Calculated properties

Task: estimate the hybrid DFT (HSE06) result for SnGe3Se4 (No. 8) (remark: doubtful: the gap is so narrow that the bands may be crossed or inverted).
Answer: theoretical VBM–CBM gap 0.09 eV

Task: estimate the DFT (r2SCAN) result for GeSiN2O (Cm) (-0.75% biaxial strain in the (100) plane).
Answer: theoretical VBM–CBM gap 4.36 eV

Task: estimate the DFT (LDA) result for manganese(IV) oxide (No. 102) (at 8 GPa).
Answer: theoretical VBM–CBM gap 0.22 eV
When MnO2 (β) at ambient pressure is measured, the band gap is 0.26 eV (thermal gap from intrinsic conduction, intrinsic conductivity vs temperature).

Q: What does AM05 give for lead zirconate titanate 50/50 (No. 225) (on the lattice of Ba2ZrTiO6)?
A: The theoretical VBM–CBM gap is 2.33 eV.